Computed values

compound & space group & case & method & remark & result \\
\hline
Al$_{2}$CS & R3m & - & DFT (LDA) & - & ΔH$_{f}$ -0.01 eV/atom \\
MgAgAs-type YAuPb(110) & - & d$_{slab}$ = 9.5 Å & DFT (PBE) & - & electron work function 3.73 eV \\
RhPt & P4/mmm & neutral Pt antisite on the Rh site (PtRh), 32-site supercell, μ_Rh at the Rh-rich limit & DFT (PBE) & - & ΔE$_{f}$ 0.06 eV \\
Si$_{2}$GeSn & R3m & - & MACE-MPA-0 (machine-learned potential) & - & atomic volume 24.4 Å³ per atom \\
Cu$_{6}$SeS$_{5}$ & P3m1 & neutral Cu vacancy (VCu) (site 1 of 6), 36-atom cell, chemical potentials of the pure elements & DFT (LDA) & doubtful: it includes the strain energy of another functional's geometry & ΔE$_{f}$ 1.01 eV \\
TaNb$_{4}$N$_{5}$ & P$\bar{6}$m2 & neutral N vacancy (VN) (site 3 of 3), 40-atom cell, chemical potentials of the pure elements & DFT (PBE) & - & ΔE$_{f}$ 4.41 eV \\
Hf$_{3}$Si$_{3}$N$_{8}$ & Imm2 & - & DFT (LDA) & - & ΔH$_{f}$ -1.65 eV/atom \\
HfMoCN & P3m1 & neutral Hf vacancy, 36-atom cell & DFT (LDA) & - & N(E) within ~0.4 eV of E$_{F}$ 0.306 states/eV per atom \\